Task: estimate the r2SCAN result for the (001) surface of Y-211 (Y-211) (terminated by Cu over 2 O).
Answer: surface energy γ 1.35 J/m^2

Q: What does r2SCAN give for the (100) surface of Rb2PdH4 (P42/mnm) (ending in H over Rb2PdH2)?
A: The surface energy γ is 0.21 J/m^2.